Computed values

Formula	Symmetry	System	lab value	Functional	Result
orthorhombic CuMgZn$_2$AlSe$_2$S$_3$	C222$_1$	As$_{\mathrm{Se}}$	-	the study of a defect (r2SCAN, against HSE06's band edges, with one trapped carrier's self-interaction removed)	defect formation energy for a midgap Fermi level, minimized over the allowed atomic chemical potentials 0.81 eV
GdAg7CdSn3Te4Se8	P1	-	-	HSE06 hybrid DFT	calculated band gap 0.59 eV
hexagonal TaS$_2$	P6$_3$/mmc	non-spin-polarized	TaS2 (hexagonal, P63/mmc): density 6.86 g/cm³; TaS2 (phase not stated): cohesive energy 5.87 eV per atom	r2SCAN meta-GGA	D$_{calc}$ 6.66 g cm⁻³; cohesive energy 5.82 eV per atom; Fermi-level density of states 0.769 per eV per atom
cubic Ga$_4$Al$_{12}$As$_{15}$Te	I$\bar{4}$3m	(1 1 0) surface plane	-	r2SCAN meta-GGA	surface formation energy 0.67 J/m²
Mg2Pd5Si	Pbam	-	-	r2SCAN meta-GGA	net magnetization 0.00 μB/atom
monoclinic Ti$_{12}$O$_{23}$	C2/m	-	-	GGA-PBEsol	D$_{calc}$ 4.01 g cm⁻³; energy relative to competing phases 6 meV per atom; Fermi-level density of states 0.19 per eV per atom
orthorhombic Li$_{17}$Zn$_{15}$N$_{16}$	Cmm2	-	-	r2SCAN meta-GGA	D$_{calc}$ 4.80 g cm⁻³; energy relative to competing phases 8 meV per atom; cohesive energy 3.00 eV per atom; Fermi-level density of states 0.14 per eV per atom
trigonal Sc$_8$InSe$_6$S$_6$	P$\bar{3}$m1	-	-	r2SCAN meta-GGA	cell volume per atom 25.2 Å3/atom
orthorhombic CaSc$_2$S$_4$	Pnma	-	-	r2SCAN meta-GGA	D$_{calc}$ 2.95 g cm⁻³; energy relative to competing phases -4 meV per atom; cohesive energy 5.41 eV per atom
tetragonal RbNaBa$_5$Sc$_4$Sn$_4$	I4mm	-	-	r2SCAN+rVV10	mean specific surface energy of the Wulff polyhedron 0.36 J/m²; Wulff area fraction of the main facet family 62 %; degree of flatness of the equilibrium particle shape 3.23; degree of elongation of the equilibrium particle shape 1; Wulff shape sphericity Ψ 0.73; energy of formation of a 5 nm nanocrystal -0.406 eV per atom
orthorhombic CsGdZnSe$_3$	Cmcm	U: 5, valence: 3	-	r2SCAN+U, with Gd³⁺ and U = 5 eV	highest filled 4f level in r2SCAN+U -7.3 eV; lowest empty 4f level in r2SCAN+U 4.6 eV
Ni2SiP	Pbcm	-	-	r2SCAN meta-GGA	cell volume per atom 12.4 Å3/atom
Zr2CuSi2PSe	P4/nmm	-	-	r2SCAN+rVV10	D$_{calc}$ 5.91 g cm⁻³; energy relative to competing phases 4 meV per atom; cohesive energy 5.55 eV per atom; Fermi-level density of states 0.12 per eV per atom
monoclinic Ca$_3$CdZnAs$_2$S$_2$	P2$_1$/m	-	-	r2SCAN+rVV10	K$_0$ 62 GPa
trigonal PbCdTeO$_6$	P312	-	-	r2SCANh	ΔE$_f$ -1.08 eV per atom
monoclinic Zr$_8$GeSi$_7$	Cm	-	-	r2SCAN meta-GGA	net magnetization 0.00 μB/atom
hexagonal HfTaMn$_4$	P$\bar{6}$m2	-	-	r2SCAN meta-GGA	D$_{calc}$ 10.68 g cm⁻³; energy relative to competing phases 2 meV per atom; cohesive energy 4.68 eV per atom; Fermi-level density of states 0.50 per eV per atom
cubic Lu$_3$YO$_6$	Ia$\bar{3}$	-	-	r2SCAN meta-GGA	elastic shear modulus 73 GPa; modulus of elasticity 189 GPa
monoclinic LiZn$_3$InS$_5$	C2	-	-	r2SCAN+rVV10	D$_{calc}$ 3.88 g cm⁻³; energy relative to competing phases 21 meV per atom; cohesive energy 3.48 eV per atom
monoclinic MnAuO$_2$	C2/m	-	-	GGA-PBEsol	elastic shear modulus 43 GPa; modulus of elasticity 117 GPa
trigonal Cs$_3$Sc$_8$Zr$_4$O$_8$N$_8$	P321	(0001) surface plane	-	r2SCAN meta-GGA	work function Φ 2.14 eV
tetragonal CsRaBiTeO$_6$	P4$_2$/mmc	-	-	an optimally tuned hybrid with spin-orbit coupling	calculated band gap 2.29 eV
tetragonal Na$_2$CdO$_2$	I4/mmm	-	-	r2SCAN meta-GGA	D$_{calc}$ 4.15 g cm⁻³; energy relative to competing phases 79 meV per atom; cohesive energy 3.05 eV per atom
Na2Mg2Zr8Cd3N4	P3m1	-	-	r2SCAN meta-GGA	net magnetization 0.00 μB/atom